Simulation summary

monoclinic ordered LiMg0.25Zn2.75In5Te2Se9 (#5), neutral Te vacancy
functional: r2SCAN+rVV10
change in total cell magnetization due to one vacancy: 0.00 μB

hexagonal TaPtAl (#194), neutral Al vacancy
functional: DFT (r2SCAN)
change in total cell magnetization due to one vacancy: 0.00 μB

trigonal PdHfS2 (#156), neutral S vacancy
functional: r2SCAN+rVV10
change in total cell magnetization due to one vacancy: 0.00 μB

TaNi2Pd (I4/mmm), neutral Ni vacancy
functional: DFT (r2SCAN)
change in total cell magnetization due to one vacancy: 0.00 μB